Computed values

With r²SCAN+rVV10, we obtain for the reaction SiH4(g) + Cl* → H* + SiH3Cl(g) (exchange with a surface group; the two bonds swap partners) at a surface Si atom that is rebonded to a step on Cl-covered Si(001)-2×1 with rebonded SB steps (4.73 nm² slab cell) (remark: not checked against measurements) a ΔE_ads before reaction (negative if bound) of -0.26 eV, a reaction energy from separated reactants to separated products of -0.02 eV, a reaction energy from separated reactants to adsorbed products, before desorption of -0.07 eV and an energy cost of desorbing the gaseous product from the surface of 0.05 eV. Calculations on the etch step (*N)2(*NH)SiBr + HF(g) → (*N)2(*NH)SiF + HBr(g) (HF replacing Br) on β-Si3N4(0001) slab capped with 6.0 NH2/nm² and 6.0 NH/nm² (periodic slab with a lateral area of 1.50 nm²) with rev-vdW-DF2//r²SCAN+rVV10 (remark: not checked against measurements) yield an energy of adsorption before reaction (negative = favourable) of -0.70 eV, a reaction energy from separated reactants to separated products of -0.52 eV, a reaction energy from separated reactants to adsorbed products of -0.85 eV and an energy required to desorb the volatile reaction product of 0.33 eV. With r²SCAN+rVV10, we obtain for the reaction O-MoCl4* + MeOH → O-MoCl3(OMe)* + HCl (co-reactant's ligand exchange; following O-H* + MoCl5 → O-MoCl4* + HCl; the grafted Mo is bonded to one O of the surface) on hydroxylated (101) surface of α-cristobalite SiO2, 4.9 OH nm⁻², all single silanols (1.63 nm² slab cell) (remark: not checked against measurements) a ΔE_ads before reaction (negative if bound) of -1.21 eV, a reaction energy from separated reactants to separated products of 0.10 eV, a reaction energy at the most stable site found, from separated reactants to separated products of -0.53 eV, a reaction energy from separated reactants to adsorbed products, before desorption of -0.54 eV and an energy cost of desorbing the gaseous product from the surface of 0.64 eV. Calculations on the etch step (*Ge)(*Si)SiF2 + HF(g) → (*Ge)SiF3 + *SiH (HF breaking the Si-Si back bond; once the site has reacted with 1 HF) on Si0.5Ge0.5(100)-2×1 with one H saturating the dangling bond of each dimer atom (at the Si that starts bonded to F at 1.60, F at 1.61, Si at 2.35 and Ge at 2.39 Å, whose 2.35 Å bond breaks, 1.22 nm² cell) with HSE06-D3(BJ)//r²SCAN+rVV10 with a ωB97M-V cluster correction (remark: not checked against measurements; one random arrangement of the alloy) yield an energy of adsorption before reaction (negative = favourable) of -0.25 eV and a reaction energy from separated reactants to product of -1.33 eV. With RPBE//r²SCAN+rVV10, we obtain for the reaction SiH2Cl2(g) → SiHCl2* + H* (dissociative adsorption) at the two atoms of one dimer (bare Ge and bare Ge) on clean Ge(001)-2×1 at an in-plane strain of −1.5% (2.48 nm² slab cell) (remark: not checked against measurements) a ΔE_ads before reaction (negative if bound) of 0.24 eV and a reaction energy relative to the separated reactants of -0.79 eV. With HSE06-D3(BJ)//r²SCAN+rVV10, we obtain for the etch step *Hf + *OH + HI(g) → *Hf-I + H2O(g) (HI turning OH into H2O) on hydroxylated monoclinic HfO2(-111), with 2.3 terminal OH and 2.3 bridging OH per nm² (1.31 nm² cell) (remark: not checked against measurements) an adsorption energy of the reactant in the initial state, negative when bound of -0.65 eV, a reaction energy from the separated reactants to the separated products of -0.69 eV, a reaction energy from the separated reactants to the separated products, at the best site found of -0.75 eV, a reaction energy from the separated reactants to the adsorbed products, before desorption of -1.84 eV and a desorption energy of the gaseous reaction product of 1.15 eV. With r²SCAN+rVV10, we obtain for the reaction H(g) + Cl* → HCl(g) (abstraction by a radical) at a surface Si atom on otherwise H-covered 4H-SiC(11-20) (a neighbouring C bears H, 1.07 nm² cell) (remark: not checked against measurements) a ΔE_ads before reaction (negative if bound) of -0.08 eV, a reaction energy from separated reactants to separated products of 0.24 eV, a reaction energy from separated reactants to adsorbed products, before desorption of 0.09 eV and an energy cost of desorbing the gaseous product from the surface of 0.15 eV. Calculations on the reaction H(g) + H* → H2(g) (abstraction by a radical) at a surface N atom on H-covered GaN(000-1) surface (3/4 ML H, 1.05 nm² supercell) with rev-vdW-DF2//r²SCAN+rVV10 (remark: not checked against measurements) yield a ΔE_ads before reaction (negative if bound) of -0.11 eV, a reaction energy from separated reactants to separated products of -0.05 eV, a reaction energy from separated reactants to adsorbed products, before desorption of -0.13 eV and an energy cost of desorbing the gaseous product from the surface of 0.08 eV. With ωB97M-V//r²SCAN+rVV10, we obtain for the reaction Zn(CH3)2(g) + H* → ZnCH3* + CH4(g) (exchange with a surface group; the molecule's C atom bonds to the surface group's H atom, and the rest of the molecule stays on the surface) at a surface P atom on H:In0.5Ga0.5P(001)-2×2 (a single H on every dimer, surface cell of 1.28 nm²) (remark: not checked against measurements; one random arrangement of the alloy) a ΔE_ads before reaction (negative if bound) of -0.60 eV, a reaction energy from separated reactants to separated products of -1.12 eV, a reaction energy from separated reactants to adsorbed products, before desorption of -1.21 eV and an energy cost of desorbing the gaseous product from the surface of 0.08 eV. Calculations on the reaction AsH3(g) → AsH2* + H* (dissociative adsorption) at the two atoms of one dimer (bare Si and bare Si) on clean Si(001)-2×1 with one As atom at the nearest top-layer site of the same type, not bonded to the site (2.36 nm² slab cell) with HSE06-D3(BJ)//r²SCAN+rVV10 (remark: not checked against measurements; the adsorbed state is at another site) yield a ΔE_ads before reaction (negative if bound) of -1.22 eV.